First-principles data

Formula & Space group & System & Method & Remark & Result \\
\hline
amorphous InGaZnO_x (In/Ga/Zn molar ratio 3/1/2) & - & O atom (bonded to 3 In and 1 Zn; 3.98 Å from the defect) at an O vacancy holding two H (charge +2; as one H on metal and a hydroxyl; the missing O was bonded to 2 In, 1 Ga and 1 Zn; nearest metals In at 2.0 Å, In at 2.2 Å, Ga at 2.2 Å, Zn at 2.9 Å and Ga at 3.4 Å) & LAK on r2SCAN geometries & such values missed their lab check; a learned potential made the glass & C_Q(¹⁷O) 1.35 MHz \\
•Ge≡Ge3 defect near the GeO2/Ge(001) interface & - & 0.9 Å into the Ge from interface 1, total charge +1, reaction: Ge-H + H on an anion → bare Ge + H2 & HISS & one path at one site in one model; not checked against measurements & initial-state energy E_IS referenced to an isolated neutral DB, H2(g) and a hole at the germanium valence band edge -1.14 eV; final-state energy minus the summed energies of the lone neutral dangling bond, gas-phase H2 and a hole at the Ge valence band edge 0.31 eV \\
SiH4 adsorbed at the bare (001) face of monoclinic HfO2 & - & non-dissociative adsorption, θ = 0.95 nm⁻² & ωB97M-V//r2SCAN+rVV10 & not checked against measurements; the surface is metastable, as it has a lower form; at best metastable, as a reacted form is lower in r2SCAN+rVV10; a bond of the surface opens & adsorption energy (negative if bound) -1.51 eV \\
AlH(CH3)Cl* → AlHCl* + CH3* on Al/Ir-terminated IrAl(110) & - & - & harmonic transition-state theory on RPBE//rev-vdW-DF2 & - & reactive sticking coefficient at 300 °C (log10) 0.0 \\
wurtzite CdSe & P63mc & Ti on Cd's site & r2SCAN+rVV10 with HSE06 band edges & this method missed its lab check & highest thermodynamically stable charge state 2 e; minimum stable charge state 0.00 e \\
gas-phase Si2H6 activation by W(CO)5 through oxidative addition to yield W(SiH3)2(CO)5 & - & - & ωB97M-V//ωB97X-D3(BJ) (ωB97X-V for some structures) & - & κ_Eckart (highest TS, 100 °C) 1; κ_Eckart (highest TS, 200 °C) 1; κ_Eckart (highest TS, 300 °C) 1; κ_Eckart (highest TS, 400 °C) 1 \\
α-quartz SiO2 & - & Sn-vacancy pair (SnSi–VO), spin-polarized, total moment 0 μB at charge state +2 and 1 μB at charge state +1 & DD-r2SCAN & it has rearranged away from the named sites; one charge is never the lowest (negative U); an unsure charge correction; such values missed their lab check & vertical transition energy for radiative electron capture, initial charge state +2 3.68 eV; E_opt (vertical), electron photoionization to the conduction band from charge +1 9.21 eV; vertical emission energy for radiative capture of a hole by the defect in charge state +1 1.37 eV; E_abs for hole photoemission to the valence band from q = +2 (vertical) 6.90 eV \\
cubic Rh & Fm-3m, No. 225 & Pb at a substitutional site (PbRh) & PBEsol + defect scattering theory & - & dilute-limit defect resistivity per at.% 3.46 μΩ cm per at.% \\
amorphous Al2O3 surface with an OH density of 7.2 nm⁻² & - & etch step *Al + *OH + HBr(g) → *Al-Br + H2O(g) (HBr turning OH into H2O), 1.11 nm² surface cell & HSE06-D3(BJ)//r2SCAN+rVV10 & not checked against measurements; a better way to the gas may need less; a higher saddle may lie on the way; a lower path may exist; one patch of a glass that a learned potential made; other bonds change too; the saddle covers only a later part of the step; the surface is metastable, as it has a lower form & max_(i<j) (E_j − E_i) along the reaction path, including desorption 0.45 eV \\
the gas-phase reaction Sc(SiH3)3 → Sc(SiH3)2 + SiH3 & - & - & a collision-limit estimate on CCSD(T)//PBE0-D3(BJ) & not checked against measurements; the program warned about an electronic state & log10 of an upper bound on the high-pressure rate constant in s⁻¹ at 200 °C -8.6; log10 of an upper bound on the high-pressure rate constant in s⁻¹ at 300 °C -4.2; log10 of an upper bound on the high-pressure rate constant in s⁻¹ at 400 °C -1.1 \\
SiF3-NHSiH3 + N(CH3)4⁺/OH⁻ reaction in water (Si–N cleavage, silicon nitride cluster model) & - & extra explicit H2O: 3, etchant: 1 mol/L, preassociated, mechanism: associative & ωB97M-V/SMD//B3LYP-D4 & this method missed its lab check; the change with temperature is unreliable; ωB97M-V's Si-N barriers are far below those from measured etch rates & activation free energy at 80 °C (largest rise from the reactants or any earlier minimum) 64.2 kJ mol⁻¹; log10 of the pseudo-first-order Eyring rate constant per bond in s⁻¹ at 80 °C and 1 mol/L preassociated etchant 3.4 \\
gaseous InBr2(thf) & - & name: dibromo(tetrahydrofuran)indium & ωB97M-V//ωB97X-D3(BJ) & not checked against measurements & adiabatic ionisation energy 6.58 eV \\